## Sc5IrPt4 in P4/mmm, #123
DFT-HSE06 results
remark: doubtful: it includes the strain energy of another functional's geometry
E_form: -1.4 eV per atom